DFT results

crystal & symmetry & case & functional & result \\
\hline
Al$_{3}$NiW$_{2}$ & R$\bar{3}$m, No. 166 & - & rSCAN & electronic DOS in a window of about ±0.2 eV centered on the Fermi energy 0.407 states/eV per atom \\
Pd$_{8}$Hf & I4/mmm, No. 139 & ε_[001] = +2%, uniaxial & r²SCAN+SOC & electronic DOS in a window of about ±0.2 eV centered on the Fermi energy 0.896 states/eV per atom; strain energy E$_{s}$ 1.898 meV per atom; uniaxial tensile stress (negative in compression) 1.801 GPa \\